Calculated properties

Q: What does PET-OMat-S (machine-learned potential) give for AuAg4 (I4/m)?
A: The formation energy is 0.0 eV per atom.

Q: What does MACE-MPA-0 (machine-learned potential) give for Ta4CuGa (I422, No. 97)?
A: The formation energy is -0.1 eV per atom.